* Ba3SrZn2P2Sb2 (#6): r2SCAN hole effective mass (harmonic mean over directions) 0.225 m_e
* YCd2NbO6 (#146): PBEsol hole effective mass (harmonic mean over directions) 2.248 m_e, G_H 57.76 GPa, Hill-averaged Young's modulus 154.2 GPa, elastic stiffness c11 262.6 GPa, elastic stiffness c12 140.2 GPa
* TiSiO4 (#186): PBEsol (remark: doubtful) hole effective mass (harmonic mean over directions) 1.781 m_e
* K3HF2 (#164): rev-vdW-DF2 (remark: doubtful) hole effective mass (harmonic mean over directions) 4.348 m_e
* Rb2HfBr6 (#225): mBEEF (remark: doubtful) hole effective mass (harmonic mean over directions) 1.479 m_e
* Ca4Mg2BiAsSb2 (#6): PBEsol hole effective mass (harmonic mean over directions) 0.234 m_e, G_H 23.94 GPa, Hill-averaged Young's modulus 59.74 GPa, Poisson's ratio from the Hill-averaged bulk and shear moduli 0.247, longitudinal sound speed in the polycrystalline material 4.044 km s⁻¹
* NbCoSi (#216): LDA hole effective mass (harmonic mean over directions) 0.539 m_e
* BaZnOPo (#186): PBEsol hole effective mass (harmonic mean over directions) 0.198 m_e, G_H 20.96 GPa, Hill-averaged Young's modulus 54.17 GPa, elastic stiffness c11 83.38 GPa, elastic stiffness c12 42.77 GPa
* BeCdZn2Se4 (#25): r2SCAN hole effective mass (harmonic mean over directions) 0.319 m_e